At the MS-PBEl level, CoZnB (space group No. 129) shows an electronic DOS in a window of about ±0.2 eV centered on the Fermi energy of 0.218 states/eV per atom.
At the r²SCAN level, RhPbCl6 (space group No. 166) shows an electronic DOS in a window of about ±0.2 eV centered on the Fermi energy of 0.467 states/eV per atom, an elastic stiffness constant C11 of 6.21 GPa, an elastic stiffness constant C12 of 2.43 GPa, an elastic stiffness constant C13 of 7.03 GPa, an elastic stiffness constant C33 of 72.46 GPa and an elastic stiffness constant C44 of 5.24 GPa.
At the WC level, Ag4ZnCa (space group No. 216) shows an electronic DOS in a window of about ±0.2 eV centered on the Fermi energy of 0.506 states/eV per atom.
According to optB86b-vdW, Sc4As3Se (space group No. 65) (on the lattice of Sc4As3S) has an electronic DOS in a window of about ±0.2 eV centered on the Fermi energy of 0.245 states/eV per atom.
According to HSE06, SnTi3 (space group No. 221) (+0.5% uniaxial strain along [111]) has an electronic DOS in a window of about ±0.2 eV centered on the Fermi energy of 0.841 states/eV per atom, a strain-induced change in total energy of 0.358 meV atom⁻¹ and a stress along the uniaxial loading direction (positive for tension) of 1.215 GPa.
In the lab, unstrained TiSi2 (Fddd) shows a plasma energy of 4.2 eV (optical). At the PBEsol level, C54 titanium disilicide (space group No. 70) (+1.6% biaxial strain in the (100) plane, other dimensions held) shows an electronic DOS in a window of about ±0.2 eV centered on the Fermi energy of 0.381 states/eV per atom, a Drude plasma energy ħω_p averaged over directions of 5.044 eV, a ρ × λ (directional average) of 12.30 10⁻¹⁶ Ω m², a strain-induced change in total energy of 8.686 meV atom⁻¹ and a ⟨σ∥⟩ (tension positive) of 6.018 GPa.
At the r²SCAN level, HgPdTi4 (space group No. 123) shows an electronic DOS in a window of about ±0.2 eV centered on the Fermi energy of 0.709 states/eV per atom.
At the HSE06+D3(BJ) level, 1T-VSe2 (space group P-3m1) (-2% uniaxial strain along [0001]) shows an electronic DOS in a window of about ±0.2 eV centered on the Fermi energy of 0.221 states/eV per atom, a spin polarization P close to the Fermi level of 81.99 %, a maximum local spin moment of 1.289 μB, a strain-induced change in total energy of 1.223 meV atom⁻¹ and a stress along the uniaxial loading direction (positive for tension) of -0.988 GPa.
At the PBEsol level, HgTa8 (space group No. 139) shows an electronic DOS in a window of about ±0.2 eV centered on the Fermi energy of 0.817 states/eV per atom.
According to PBEsol+U+SOC, Ga6PdCe (space group No. 123) (remark: doubtful) has an electronic DOS in a window of about ±0.2 eV centered on the Fermi energy of 1.151 states/eV per atom.
At the PBEsol level, In6Ir (space group No. 123) (-1.5% biaxial strain in the (110) plane) shows an electronic DOS in a window of about ±0.2 eV centered on the Fermi energy of 0.443 states/eV per atom, a strain-induced change in total energy of 1.333 meV atom⁻¹ and a ⟨σ∥⟩ (tension positive) of -0.921 GPa.
At the PBEsol+SOC level, rutile molybdenum dioxide (space group No. 136) (+3.6% shear strain between [110] and [001]) shows an electronic DOS in a window of about ±0.2 eV centered on the Fermi energy of 0.464 states/eV per atom, a maximum local spin moment of 1.714 μB and a magnitude of the largest atomic orbital magnetic moment of 0.080 μB.
At the HSE06 level, TiPdPt (space group P63/mmc) shows an electronic DOS in a window of about ±0.2 eV centered on the Fermi energy of 0.590 states/eV per atom.
According to SCAN+rVV10, PtLaSi (space group No. 109) (-1.5% biaxial strain in the (001) plane) has an electronic DOS in a window of about ±0.2 eV centered on the Fermi energy of 0.593 states/eV per atom and a ⟨σ∥⟩ (tension positive) of -2.614 GPa.
According to LDA, Ga3BiS2Te4 (space group No. 160) has an electronic DOS in a window of about ±0.2 eV centered on the Fermi energy of 0.316 states/eV per atom.
At the WC level, V2ZrB6 (space group No. 191) shows an electronic DOS in a window of about ±0.2 eV centered on the Fermi energy of 0.392 states/eV per atom.
According to LDA, La3Ge (space group No. 221) (on the lattice of La3Sn) has an electronic DOS in a window of about ±0.2 eV centered on the Fermi energy of 1.175 states/eV per atom.
According to HSE12s+SOC, Sn4NiPd2 (space group No. 166) has an electronic DOS in a window of about ±0.2 eV centered on the Fermi energy of 0.298 states/eV per atom.
At the r2SCAN+SOC level, Zr4CN3 (space group No. 164) shows an electronic DOS in a window of about ±0.2 eV centered on the Fermi energy of 0.259 states/eV per atom.
According to HISS, In2AgSb (space group No. 8) has an electronic DOS in a window of about ±0.2 eV centered on the Fermi energy of 0.359 states/eV per atom.
According to WC, NiRuSc2 (space group No. 123) (at 20 GPa) (remark: doubtful) has an electronic DOS in a window of about ±0.2 eV centered on the Fermi energy of 0.396 states/eV per atom and a Fermi velocity averaged over the Fermi surface of 4.057 10⁵ m/s.
At the PBEsol level, Zn6YSb (space group No. 123) shows an electronic DOS in a window of about ±0.2 eV centered on the Fermi energy of 0.452 states/eV per atom.
According to r2SCAN+SOC, TaV3Zn2C2 (space group P3m1) has an electronic DOS in a window of about ±0.2 eV centered on the Fermi energy of 0.464 states/eV per atom.
According to HSE06, PtIr3Mo4 (space group No. 35) has an electronic DOS in a window of about ±0.2 eV centered on the Fermi energy of 0.479 states/eV per atom.